| Formula | Case | Theory | Result |
|---|---|---|---|
| the product complex of the gas-phase ligand exchange Rh(CH3)3F3 + Al(CH3)3 → Rh(CH3)4F2 + Al(CH3)2F | doublet | ωB97X-D3(BJ) | interatomic distance R(Rh-F) for the bond cleaved during the reaction 2.17 Å; Mayer bond order of the Rh–F bond broken in the reaction 0.28; interatomic distance R(Al-C) for the bond cleaved during the reaction 3.71 Å; Mayer bond order of the Al–C bond broken in the reaction 0.00; Rh–C distance (bond formed in the reaction) 2.09 Å; Rh-C MBO (bond formed on reaction) 0.95 |
| ligand-transfer intermediate in the gas-phase reaction RhHF5 + SiH4 → RhH2F4 + SiH3F | multiplicity 4, sole reacting bonds old Rh-F and new Si-F | ωB97X-D3(BJ) | interatomic distance R(Rh-F) for the bond cleaved during the reaction 2.36 Å; Mayer bond order of the Rh–F bond broken in the reaction 0.14; interatomic distance R(Si-H) for the bond cleaved during the reaction 3.26 Å; Mayer bond order of the Si–H bond broken in the reaction 0.03; Rh–H distance (bond formed in the reaction) 6.52 Å; Rh-H MBO (bond formed on reaction) 0.00 |
| metathesis reaction RhF6 + In(CH3)3 → Rh(CH3)F5 + In(CH3)2F in the gas phase | - | ωB97X-D3(BJ) | distance between the Rh and F atoms of the reacting bond in the first reactant 1.81 Å; Mayer bond order in reactant 1 of the Rh–F bond involved in the reaction 0.90; Rh Hirshfeld charge (first reactant) 1.05 e; separation between the In and C atoms of the second reactant's reacting bond 2.15 Å; BO_Mayer(In–C) of the reacting bond in reactant 2 1.03; net atomic charge of In in the second reactant from Hirshfeld analysis 0.60 e |
| the transition state of the gas-phase protolysis Rh(NH2)F5 + NH3 → Rh(NH2)2F4 + HF | doublet path | ωB97X-D3(BJ) | Rh-F distance (breaking bond) 2.14 Å; Rh-F Mayer bond order (breaking bond) 0.39; H-N distance (breaking bond) 1.36 Å; H-N Mayer bond order (breaking bond) 0.33; forming Rh–N bond length 2.02 Å; MBO(Rh···N) for the bond being formed 0.94 |
| the gas-phase ligand exchange RhF6 + Zn(C2H5)2 → Rh(C2H5)F5 + Zn(C2H5)F | - | ωB97X-D3(BJ) | distance between the Rh and F atoms of the reacting bond in the first reactant 1.81 Å; Mayer bond order in reactant 1 of the Rh–F bond involved in the reaction 0.90; Rh Hirshfeld charge (first reactant) 1.05 e; separation between the Zn and C atoms of the second reactant's reacting bond 1.96 Å; BO_Mayer(Zn–C) of the reacting bond in reactant 2 0.97; net atomic charge of Zn in the second reactant from Hirshfeld analysis 0.48 e |
| the reactant complex of the gas-phase protolysis RhF6 + CH3CH2OH → Rh(CH3CH2O)F5 + HF | quartet | ωB97X-D3(BJ) | interatomic distance R(Rh-F) for the bond cleaved during the reaction 2.02 Å; Mayer bond order of the Rh–F bond broken in the reaction 0.41; interatomic distance R(H-O) for the bond cleaved during the reaction 1.23 Å; Mayer bond order of the H–O bond broken in the reaction 0.48; Rh–O distance (bond formed in the reaction) 3.71 Å; Rh-O MBO (bond formed on reaction) 0.00 |